When a-Sn₀.₅₆Zn₀.₃₂Si₀.₁₂O₁.₆₈ is calculated with r²SCAN+rVV10 (remark: a learned potential made the glass), the density (d) is 5.790 g/cm³, the Young's modulus of elasticity is 111.065 GPa, the ⟨CN_cation⟩ is 5.173, the average bond length is 2.010 Å and the formation energy is -1.858 eV per atom.